First-principles data

Co(CO)4(g) + 2 SiH3CH3(g) → CoSi2(s) + 4 CO(g) + 2 H2(g) + 2 CH4(g); RPBE//rev-vdW-DF2 (remark: this method missed its lab check, putting depositions too far uphill); electronic reaction energy: 0.30 eV; reaction free energy with each gas at 1 bar (200 °C): -2.61 eV; reaction free energy with each gas at 1 bar (300 °C): -3.17 eV; reaction free energy with each gas at 1 bar (400 °C): -3.74 eV
the reaction Ni(acac)2(g) + SiH(CH3)3(g) → Ni(s) + SiH3OC(CH3)(CHC(CH3)(O))(g) + 7/2 C2H4(g) + CO2(g), acac: acetylacetonate; optB88-vdW//rev-vdW-DF2 (remark: this method missed its lab check, putting depositions too far uphill); electronic reaction energy: 3.51 eV; reaction free energy with each gas at 1 bar (200 °C): 0.61 eV; reaction free energy with each gas at 1 bar (300 °C): 0.07 eV; reaction free energy with each gas at 1 bar (400 °C): -0.45 eV
reaction of one gaseous RuCl4 with 2 gaseous H2O to give solid ruthenium plus one gaseous O2 and 4 gaseous HCl; RPBE//rev-vdW-DF2 (remark: this method missed its lab check, putting depositions too far uphill); electronic reaction energy: 3.00 eV; reaction free energy with each gas at 1 bar (200 °C): 1.51 eV; reaction free energy with each gas at 1 bar (300 °C): 1.28 eV; reaction free energy with each gas at 1 bar (400 °C): 1.04 eV
reaction Rh(acac)(cod)(g) + 19 H2O(g) → Rh(s) + 8 CO2(g) + 5 CO(g) + 57/2 H2(g), acac: acetylacetonate, cod: 1,5-cyclooctadiene; r²SCAN+rVV10//rev-vdW-DF2 (remark: this method missed its lab check, putting depositions too far uphill); electronic reaction energy: 18.79 eV; reaction free energy with each gas at 1 bar (200 °C): 0.97 eV; reaction free energy with each gas at 1 bar (300 °C): -1.60 eV; reaction free energy with each gas at 1 bar (400 °C): -4.25 eV
the reaction 5 MoF5(g) + 34/3 SiH3CH3(g) → Mo5Si3(s) + 25/3 SiF3CH3(g) + 31/2 H2(g) + 3 CH4(g); rev-vdW-DF2 (remark: this method missed its lab check, putting depositions too far uphill); electronic reaction energy: -35.51 eV; reaction free energy with each gas at 1 bar (200 °C): -39.47 eV; reaction free energy with each gas at 1 bar (300 °C): -40.24 eV; reaction free energy with each gas at 1 bar (400 °C): -41.05 eV
the reaction Pt(CH3)3Cp(g) + 8 (CH3)2NNH2(g) → Pt(s) + 8 CH3NCH2(g) + 8 HCN(g) + 15 H2(g); RPBE//rev-vdW-DF2 (remark: this method missed its lab check, putting depositions too far uphill); electronic reaction energy: 10.77 eV; reaction free energy with each gas at 1 bar (200 °C): -8.21 eV; reaction free energy with each gas at 1 bar (300 °C): -11.30 eV; reaction free energy with each gas at 1 bar (400 °C): -14.44 eV
the reaction Zr(CH3O)(MeCp)2(CH3)(g) + 2/3 Si3H8(g) → ZrSi2(s) + MeCpH(g) + cyclo[C(CH2)CHCHCHCH](g) + 1/2 C2H4(g) + HCHO(g) + 11/3 H2(g), MeCpH: 1-methylcyclopentadiene; r²SCAN+rVV10//rev-vdW-DF2 (remark: this method missed its lab check, putting depositions too far uphill); electronic reaction energy: 4.83 eV; reaction free energy with each gas at 1 bar (200 °C): 1.02 eV; reaction free energy with each gas at 1 bar (300 °C): 0.33 eV; reaction free energy with each gas at 1 bar (400 °C): -0.35 eV
the reaction CoH(PF3)4(g) + 4/3 O3(g) → Co(s) + 4 POF3(g) + 1/2 H2(g); RPBE//rev-vdW-DF2 (remark: this method missed its lab check, putting depositions too far uphill); electronic reaction energy: -10.83 eV; reaction free energy with each gas at 1 bar (200 °C): -12.17 eV; reaction free energy with each gas at 1 bar (300 °C): -12.44 eV; reaction free energy with each gas at 1 bar (400 °C): -12.70 eV
reaction Al(C2H5)3(g) + 1/2 [Cu(Me-amd)]2(g) → Cu(s) + Al(Me-amd)(C2H5)2(g) + C2H4(g) + 1/2 H2(g), Me-amd: N,N'-dimethylacetamidinate; RPBE//rev-vdW-DF2 (remark: this method missed its lab check, putting depositions too far uphill); electronic reaction energy: -0.99 eV; reaction free energy with each gas at 1 bar (200 °C): -1.78 eV; reaction free energy with each gas at 1 bar (300 °C): -1.92 eV; reaction free energy with each gas at 1 bar (400 °C): -2.05 eV
the reaction Ir(MeCp)(cod)(g) + 9/2 CH3CH(CH3)OH(g) → Ir(s) + 9/2 CH3C(CH2)OH(g) + 7 C2H4(g), cod: 1,5-cyclooctadiene; optB88-vdW//rev-vdW-DF2 (remark: this method missed its lab check, putting depositions too far uphill); electronic reaction energy: 6.79 eV; reaction free energy with each gas at 1 bar (200 °C): 1.02 eV; reaction free energy with each gas at 1 bar (300 °C): -0.05 eV; reaction free energy with each gas at 1 bar (400 °C): -1.12 eV
net deposition reaction TiI4 (g) + 6 SiH4 (g) -> TiSi2 (s) + 4 SiH3I (g) + 6 H2 (g); rev-vdW-DF2 (remark: this method missed its lab check, putting depositions too far uphill); electronic reaction energy: -0.21 eV; reaction free energy with each gas at 1 bar (200 °C): -1.94 eV; reaction free energy with each gas at 1 bar (300 °C): -2.26 eV; reaction free energy with each gas at 1 bar (400 °C): -2.60 eV
HfBr4(g) + 8 SiH2I2(g) → HfSi2(s) + 4 SiI4(g) + 2 SiBr2(g) + 8 H2(g); RPBE//rev-vdW-DF2 (remark: this method missed its lab check, putting depositions too far uphill); electronic reaction energy: 4.18 eV; reaction free energy with each gas at 1 bar (200 °C): 1.78 eV; reaction free energy with each gas at 1 bar (300 °C): 1.35 eV; reaction free energy with each gas at 1 bar (400 °C): 0.91 eV
reaction MoCp2Cl2(g) + 2 CH3CH2OH(g) → Mo(s) + 2 CpH(g) + 2 CH3CHO(g) + 2 HCl(g); r²SCAN+rVV10//rev-vdW-DF2 (remark: this method missed its lab check, putting depositions too far uphill); electronic reaction energy: 3.42 eV; reaction free energy with each gas at 1 bar (200 °C): 0.62 eV; reaction free energy with each gas at 1 bar (300 °C): 0.14 eV; reaction free energy with each gas at 1 bar (400 °C): -0.34 eV
the reaction HfCl4(g) + 5/2 Si2Cl6(g) + 3/2 H2(g) → HfSi(s) + 4 SiCl4(g) + 3 HCl(g); RPBE//rev-vdW-DF2 (remark: this method missed its lab check, putting depositions too far uphill); electronic reaction energy: 3.01 eV; reaction free energy with each gas at 1 bar (200 °C): 1.91 eV; reaction free energy with each gas at 1 bar (300 °C): 1.69 eV; reaction free energy with each gas at 1 bar (400 °C): 1.48 eV
reaction 3 WOF4(g) + 3 CO(g) → W(s) + 2 WF6(g) + 3 CO2(g); optB88-vdW//rev-vdW-DF2 (remark: this method missed its lab check, putting depositions too far uphill); electronic reaction energy: -1.22 eV; reaction free energy with each gas at 1 bar (200 °C): 0.17 eV; reaction free energy with each gas at 1 bar (300 °C): 0.42 eV; reaction free energy with each gas at 1 bar (400 °C): 0.66 eV
the reaction Ni(iPr-amd)2(g) + Al(C2H5)3(g) → NiAl(s) + 2 CH3CH(CH3)NC(CH3)NC(CH3)CH3(g) + 3 C2H4(g) + 5/2 H2(g), iPr-amd: N,N'-diisopropylacetamidinate; optB88-vdW//rev-vdW-DF2 (remark: this method missed its lab check, putting depositions too far uphill); electronic reaction energy: 2.32 eV; reaction free energy with each gas at 1 bar (200 °C): -2.24 eV; reaction free energy with each gas at 1 bar (300 °C): -3.03 eV; reaction free energy with each gas at 1 bar (400 °C): -3.82 eV
reaction Ni(CH2CHCH2)Cp(g) + 2 SiH3CH3(g) → NiSi2(s) + CpH(g) + 3/2 C2H2(g) + 7/2 H2(g) + 2 CH3(g); r²SCAN+rVV10//rev-vdW-DF2 (remark: this method missed its lab check, putting depositions too far uphill); electronic reaction energy: 5.96 eV; reaction free energy with each gas at 1 bar (200 °C): 2.28 eV; reaction free energy with each gas at 1 bar (300 °C): 1.63 eV; reaction free energy with each gas at 1 bar (400 °C): 0.97 eV
the reaction Ni(EtCp)2(g) + 1/2 Si2H6(g) → NiSi(s) + 2 cyclo[C(CHCH3)CHCHCHCH](g) + 5/2 H2(g); rev-vdW-DF2 (remark: this method missed its lab check, putting depositions too far uphill); electronic reaction energy: 0.17 eV; reaction free energy with each gas at 1 bar (200 °C): -2.02 eV; reaction free energy with each gas at 1 bar (300 °C): -2.40 eV; reaction free energy with each gas at 1 bar (400 °C): -2.79 eV
reaction Sc(Me-amd)Cp2(g) + 4 [Al(CH3)2Cl]2(g) → Al3Sc(s) + AlCp(g) + 4 Al(CH3)Cl2(g) + 19/2 C2H4(g) + 2 HCN(g) + 5 H2(g), Me-amd: N,N'-dimethylacetamidinate; r²SCAN+rVV10//rev-vdW-DF2 (remark: this method missed its lab check, putting depositions too far uphill); electronic reaction energy: 21.27 eV; reaction free energy with each gas at 1 bar (200 °C): 9.01 eV; reaction free energy with each gas at 1 bar (300 °C): 6.78 eV; reaction free energy with each gas at 1 bar (400 °C): 4.57 eV